First-principles data

Formula & Symmetry & Case & Method & Remark & Result \\
\hline
Zr3Co2Ga3 & P-62m & - & PET-OMat-S (machine-learned potential) & - & bulk modulus 121 GPa \\
Ba2RuHgO6 & Fm-3m & - & PBEsol+SOC & - & magnetic moment 0.20 μB per atom \\
GaAl$_4$N$_5$ & I4/m, tetragonal & under uniaxial strain of -4.5% in the [100] direction, other dimensions fixed & mBJ & - & theoretical smallest direct gap 5.503 eV \\
Ti$_4$CoCu$_8$Al$_3$ & P4/mmm, tetragonal & -1.6% (001) biaxial strain & DFT-HSE06 & doubtful: the cells may be in different spin or electronic states, so their differences needn't come from the stated change & magnetic moment 0.37 μB per atom \\
Cd$_5$HgS$_3$Te$_3$ & Cm, monoclinic & - & DFT-PBEsol & doubtful: the gap is so narrow that the bands may be inverted & hole mass (harmonic mean over directions) 0.095 m_e \\
Ti$_6$ZnGa & Pm$\bar{3}$, cubic & +3% (001) biaxial strain & PET-OMat-S (machine-learned potential) & - & energy relative to the unstrained cell 22.02 meV/atom; mean in-plane stress, positive in tension 6.576 GPa \\
K$_4$NiPdS$_4$ & C2/m, monoclinic & -2.4% (001) biaxial strain & MACE-MPA-0+D3(BJ) (machine-learned potential) & - & volume 22.2 Å³ per atom \\
Co$_3$Cu & P$\bar{6}$m2, hexagonal & -1.6% (0001) biaxial strain & DFT-PBEsol & - & theoretical band gap 0.00 eV \\
Li2HgSiS2Se2 & Aem2 & - & DFT-HSE06 & - & density 4.266 g/cm³; mean distance to the nearest neighbour 2.300 Å; lattice constant a 8.179 Å; lattice constant b 8.208 Å; lattice constant c 10.78 Å \\
Cs$_2$RbTaOF$_5$ & I4mm, tetragonal & - & DFT-PBEsol & doubtful: a missing or small moment may come from starting with too little spin, or none & formation energy -2.78 eV per atom \\
VSn4S6Se4 & P3m1 & - & rVV10 & - & magnetic moment 0.07 μB per atom \\
SrSiVSbO$_8$ & P3, trigonal & - & DFT-PBEsol & - & theoretical smallest direct gap 2.893 eV \\
Fe$_3$Pt$_4$Ga & Pmmm, orthorhombic & - & DFT (LDA) & - & volume 13.3 Å³ per atom \\
FeNi$_7$ & P$\bar{6}$m2, hexagonal & - & DFT-HSE06 & - & density of states within about 0.2 eV of the Fermi level 0.280 states/eV per atom; spin polarisation near the Fermi level -34.26 %; largest spin moment on one atom 3.444 μB \\
Nb$_4$Ir$_4$Ga$_2$BiSb & I$\bar{4}$, tetragonal & - & DFT-PBEsol & - & volume 18.9 Å³ per atom \\
Ca2Sr2SiGe & P-4m2 & at 3 GPa & DFT-HSE06 & - & lattice constant a 5.121 Å; lattice constant c 7.234 Å; density 3.117 g/cm³; mean distance to the nearest neighbour 3.133 Å; shortest distance from Ca to its first shell of neighbours 3.131 Å; longest distance from Ca to its first shell of neighbours 3.139 Å \\
MgTe & P4$_2$/mnm, tetragonal & -1% strain applied along the [100] axis & DFT-PBEsol & - & median energy of the optical transitions 4.905 eV; energy relative to the unstrained cell 0.035 meV/atom; uniaxial stress, positive in tension -0.037 GPa \\
Sn$_4$Si$_7$C & Pm, monoclinic & - & SCAN & - & density of states within about 0.4 eV of the Fermi level 0.125 states/eV per atom \\
TiRuCN & R3m, rhombohedral & - & LAK & doubtful: it includes the strain energy of another functional's geometry & formation energy -0.51 eV per atom \\
TaPt$_3$Se$_6$Te$_2$ & P3m1, trigonal & - & SOGGA & doubtful: it includes the strain energy of another functional's geometry & formation energy -0.42 eV per atom \\
SrAg$_2$GeS$_4$ & Pmn2$_1$, orthorhombic & +1.5% (100) biaxial strain & PET-OMat-S+D3(BJ) (machine-learned potential) & doubtful: it relaxed to a cell whose proportions differ from the given one's by over 8% & energy relative to the unstrained cell 1.106 meV/atom; mean in-plane stress, positive in tension 0.486 GPa \\
RbBaP & F$\bar{4}$3m, cubic & lattice parameters set to KBaP values & HSE06+BSE & - & median energy of the optical transitions 3.695 eV \\
MgCdZn4Se6 & P3m1 & -0.75% uniaxial strain along [1-100] & PET-OMat-S+D3(BJ) (machine-learned potential) & - & volume 24.1 Å³ per atom \\
MgNi2O5 & Cmcm & spins ferromagnetic & vdW-DF & - & magnetic moment 0.37 μB per atom \\
CH$_7$P$_7$O$_4$ & Pc, monoclinic & at 1.5 gigapascals & HSEsol & - & theoretical band gap 1.82 eV \\
CdTiVO$_4$ & Cm, monoclinic & - & MACE-MPA-0 (machine-learned potential) & - & lowest optical phonon at the zone centre (negative if imaginary) -58.57 cm⁻¹ \\
Y$_5$Zr$_3$N$_8$ & R$\bar{3}$m, rhombohedral & - & DFT-PBEsol & - & elastic constant C33 396.0 GPa; elastic constant C44 162.7 GPa; Poisson's ratio (Hill average) 0.205; longitudinal speed of sound in a polycrystal 7.927 km/s; transverse speed of sound in a polycrystal 4.829 km/s; elastic Debye temperature 672.5 K \\
Sn$_4$GeTe$_5$ & I4/mmm, tetragonal & under uniaxial strain of +3% in the [001] direction, other dimensions fixed & DFT-HSE06 & - & theoretical band gap 0.34 eV \\
CH3Cl & Cmc21 & at 4.5 GPa & r2SCAN0 & - & theoretical smallest direct gap 8.607 eV \\
ScInGe & Cmcm & - & PET-OMat-S (machine-learned potential) & - & formation energy -0.40 eV per atom \\
Ti$_2$Nb$_7$ & C2/m, monoclinic & at 2 gigapascals & DFT-PBEsol & - & elastic Debye temperature 276.0 K \\
SmAg2Ge2 & I4/mmm & - & DFT-PBEsol & - & density of states within about 0.2 eV of the Fermi level 2.358 states/eV per atom; spin polarisation near the Fermi level 88.26 %; largest spin moment on one atom 5.419 μB \\